Co4Fe3Ni (P-6m2) by SevenNet-l3i5 (machine-learned potential) (remark: doubtful: the cell and its end members may not have kept one structure) => energy relative to the composition-weighted average of CoNi and CoFe in their P-6m2 forms 21.38 meV per atom